{"formula": "TiBaO3", "sg": "P4mm, no. 99", "case": "tetragonal perovskite structure, in shear on (010) along [100], other stresses relaxed", "xc": "r2SCAN", "remark": "in r2SCAN the structure is unstable, or nearly so, even before it's strained", "true (Cauchy) shear stress when sheared by 1.4% [GPa]": 1.82, "true (Cauchy) shear stress when sheared by 3.5% [GPa]": 4.55, "true (Cauchy) shear stress when sheared by 7% [GPa]": 9.11, "true (Cauchy) shear stress when sheared by 10.5% [GPa]": 13.6, "true (Cauchy) shear stress when sheared by 14% [GPa]": 18.1, "true (Cauchy) shear stress when sheared by 17.5% [GPa]": 22.1}
{"formula": "aqueous cleavage of the Si-H bond of Si(OSiH3)3-H (a cluster model of silicon's native oxide) by water (helped by F⁻)", "case": "3 further explicit waters, etchant at 1 mol/L, associative path", "xc": "ωB97M-V/C-PCM//B3LYP-D4", "remark": "this method missed its lab check", "Gibbs free energy of activation ΔG‡ at 25 °C for the greatest climb from the reactants or any previously reached minimum [kJ/mol]": 88.7, "log10 of the per-bond transition state theory rate in s⁻¹ at 25 °C in 1 M etchant": -2.8}
{"formula": "Si(111) with one F bonded to every outermost Si atom", "case": "etch step (*Si)2SiF2 + HF(g) → (*Si)SiF3 + *SiH (HF breaking the Si-Si back bond; once the site has reacted with 1 F2), 1.15 nm² cell", "xc": "RPBE//r²SCAN+rVV10", "remark": "not checked against measurements; an adsorbed atom starts beneath the surface; other bonds change too", "reaction energy referenced to the separated reactants [eV]": -0.68}
{"formula": "clean Si0.5Ge0.5(001)-2×1, strained to the lattice of Si (−2.0%)", "case": "reaction PH3(g) → PH2* + H* (dissociative adsorption) at the two atoms of one dimer (bare Si and bare Si), 2.36 nm² cell", "xc": "RPBE//r²SCAN+rVV10", "remark": "not checked against measurements; one random arrangement of the alloy", "adsorption energy before reaction (negative if bound) [eV]": -0.73, "energy of reaction, from isolated reactants to product [eV]": -1.61}